{"compound": "Ta8Fe", "space_group": "I4/mmm", "method": "DFT-r2SCAN", "ΔEf [eV/atom]": 0.02}
{"compound": "CoSiO3", "space_group": "Pbca", "method": "r2SCAN+U shifted to the HSE06 gap", "RI (long-wavelength limit)": 1.76, "high-frequency dielectric constant ε∞": 3.11, "refractive index at 589 nm": 1.79, "long-wavelength Δn": 0.010, "birefringence at 589 nm": 0.011, "Abbe's number": 50}
{"compound": "LiSrLaS3", "space_group": "Pnma", "method": "DFT-r2SCAN", "La 5d electron count per atom (filled states)": 1.8, "La 4f electron count per atom (filled states)": 0.2, "occupied La 4f band centre relative to the VBM [eV]": -1.13, "S 3p electron count per atom (filled states)": 5.1, "occupied S 3p band centre relative to the VBM [eV]": -1.57}
{"compound": "ZnGa8Al6", "space_group": "P-3", "method": "DFT-r2SCAN", "cell volume per atom [A^3/atom]": 18.0}
{"compound": "CaRhAuSi2", "space_group": "I-4m2", "method": "DFT-r2SCAN", "NN Si–Si separation [Å]": 2.39, "shortest Au–Si distance [Å]": 2.47, "shortest Rh–Si distance [Å]": 2.47, "shortest Ca–Si distance [Å]": 3.19}
{"compound": "BaCaZnP2", "space_group": "Cmc21", "method": "r2SCAN+rVV10", "DOS effective mass md* of the conduction band [m_0]": 1.2, "conduction-band effective DOS at 300 K [cm^-3]": 3.2e+19, "energy offset of the second conduction band from the first [eV]": 1.13, "hole eff. mass [m_0]": 0.45, "effective hole mass for density of states calculations [m_0]": 0.66, "effective density of states at the valence band edge at 300 K [cm^-3]": 1.3e+19}
{"compound": "Sr2Ca2Bi2Cu3O10", "space_group": "I4/mmm", "method": "DFT-r2SCAN", "shortest Cu–O distance [Å]": 1.87, "shortest Bi–O distance [Å]": 2.03, "shortest Ca–O distance [Å]": 2.44, "shortest Sr–O distance [Å]": 2.60}
{"compound": "Nb2VW2Mo4", "space_group": "C2/m", "method": "DFT-r2SCAN", "stiffness matrix element C46 [GPa]": 0.9}
{"compound": "Ba2Pt3CuGe4", "space_group": "P-4m2", "method": "DFT-r2SCAN", "unscreened Drude plasma energy [eV]": 4.32, "lowest of the three principal unscreened plasma energies [eV]": 3.29, "first (lowest) plasmon energy [eV]": 12.54, "quasi-static Q_LSPR (−ε1/ε2) at 633 nm": 0.55, "absorptance averaged over the solar spectrum in the opaque limit [%]": 40, "visible light transmission (VLT) through a 10 nm film [%]": 35}
{"compound": "Ba2Rh3AgSn4", "space_group": "P-4m2", "method": "DFT-r2SCAN", "calculated band gap with SOC [eV]": 0.00}
{"compound": "CaRh6Bi4", "space_group": "P-6m2", "method": "DFT-r2SCAN", "imaginary part of the interband dielectric function at 0.5 eV": 43, "imaginary part of the interband dielectric function at 0.75 eV": 29, "imaginary part of the interband dielectric function at 1 eV": 32, "imaginary part of the interband dielectric function at 1.25 eV": 29, "imaginary part of the interband dielectric function at 1.5 eV": 25, "imaginary part of the interband dielectric function at 2 eV": 22}
{"compound": "Rb3Tl2InI6", "space_group": "C2/m", "method": "r2SCAN+rVV10", "cell volume per atom [A^3/atom]": 45.3}
{"compound": "Cs2CdZn3F12", "space_group": "R-3m", "method": "DFT-r2SCAN", "average Bader volume of Cs [Å^3]": 38.0, "average Bader volume of Cd [Å^3]": 13.8, "average Bader volume of Zn [Å^3]": 7.5, "average Bader volume of F [Å^3]": 14.7}
{"compound": "BaAuH2", "space_group": "P21/c", "method": "DFT-r2SCAN", "shortest Au–H distance [Å]": 1.67, "NN H–H separation [Å]": 2.33, "shortest Ba–H distance [Å]": 2.69}
{"compound": "MoMn2GaN", "space_group": "P4/mmm", "method": "DFT-r2SCAN", "density of electronic states at εF [per eV per atom]": 0.31}
{"compound": "Ca2OsIO6", "space_group": "C2/m", "method": "DFT-r2SCAN", "hole band mass in a direction inclined at 4° to [100] [m_0]": 0.89, "effective hole mass along a direction tilted 4° from the normal to the a–b plane [m_0]": 6.9, "hole effective mass along the b axis [m_0]": 14}
{"compound": "AgSbCl6", "space_group": "P4_2/m", "method": "r2SCAN+rVV10", "average Bader volume of Ag [Å^3]": 19.5, "average Bader volume of Sb [Å^3]": 12.3, "average Bader volume of Cl [Å^3]": 28.3}
{"compound": "LaYNi2Al4", "space_group": "Amm2", "method": "DFT-r2SCAN", "remark": "metallic, and in good metals electrons carry most of the heat", "ratio of bulk modulus to shear modulus": 1.68, "longitudinal elastic wave velocity (vl) [km/s]": 5.60, "shear wave velocity [km/s]": 3.23, "average elastic wave velocity vm [km/s]": 3.58, "Debye temperature [K]": 401, "minimum lattice contribution to the thermal conductivity [W m⁻¹ K⁻¹]": 0.95}
{"compound": "VNi14Ge", "space_group": "P4/mmm", "method": "DFT-r2SCAN", "ΔEf [eV/atom]": -0.08}
{"compound": "Ti2SbTe2", "space_group": "R-3m", "method": "r2SCAN+rVV10", "density of electronic states at εF [per eV per atom]": 0.61}
{"compound": "LuMoO4", "space_group": "C2/c", "method": "r2SCAN+U", "stiffness matrix element C46 [GPa]": -7.5}
{"compound": "neodymium oxyhydride (NdHO)", "space_group": "P4/nmm", "method": "DFT-r2SCAN", "DOS effective mass md* of the conduction band [m_0]": 0.52, "conduction-band effective DOS at 300 K [cm^-3]": 9.4e+18, "energy offset of the second conduction band from the first [eV]": 0.38, "hole eff. mass [m_0]": 0.66, "effective hole mass for density of states calculations [m_0]": 0.65, "effective density of states at the valence band edge at 300 K [cm^-3]": 1.3e+19}
{"compound": "Ti3RhSi3", "space_group": "Cmcm", "method": "DFT-r2SCAN", "shortest Rh–Si distance [Å]": 2.33, "NN Si–Si separation [Å]": 2.33, "shortest Ti–Si distance [Å]": 2.55}
{"compound": "Hf2Cr3Al", "space_group": "R-3m", "method": "DFT-r2SCAN", "magnitude of the Cr spin magnetic moment with spin-orbit coupling [μ_B]": 2.67}